Calculated properties

[DFT (LDA)] SrZrO₃ (perovskite), epitaxial (001) film, in-plane biaxial strain of +1%, orthorhombic Pnma (remark: not checked against measurements): strain energy relative to the stress-free cell = 12.8 meV per formula unit, mean in-plane stress (positive if tensile) = 3.0 GPa
[DFT (LDA)] rutile TiO₂, (110) film at -0.5% biaxial strain, space group Cmmm (remark: not checked against measurements): strain energy relative to the stress-free cell = 3.0 meV per formula unit, mean in-plane stress (positive if tensile) = -3.3 GPa
[DFT-PBEsol] rutile TiO2, (101) film strained 25% of the way to the lattice of SnO2, space group P1 (remark: not checked against measurements; its symmetry isn't settled): strain energy relative to the stress-free cell = 9.0 meV per formula unit, mean in-plane stress (positive if tensile) = 3.7 GPa, strain imposed on the film's plane through the basal lattice constant (positive if tensile) = 0.96 %, strain imposed on the film's plane through lattice constant c (positive if tensile) = 2.32 %
[r2SCAN+rVV10] rutile cell of 16 TiO₂ formula units with 2 Ti replaced with Al and 1 O atom removed, epitaxial (110) film at a biaxial strain of +1%, most stable of the arrangements tested, Cm phase (remark: not checked against measurements; the rutile cell can't hold a distortion that may lower it; for one orientation of the dopants): strain energy relative to the stress-free cell = 9.7 meV per formula unit, mean in-plane stress (positive if tensile) = 4.8 GPa